MACE-MPA-0 (machine-learned potential) gives Mg3SnSe4 (Pm-3m, No. 221) (remark: doubtful: the cell and its end members may not have kept one structure) an excess enthalpy over a mechanical mixture of Fm-3m SnSe and Fm-3m MgSe of 69.40 meV atom⁻¹.

PBE gives MgSn3Se4 (Pm-3m, No. 221) (remark: doubtful: the cell and its end members may not have kept one structure) an excess enthalpy over a mechanical mixture of Fm-3m SnSe and Fm-3m MgSe of 58.76 meV atom⁻¹.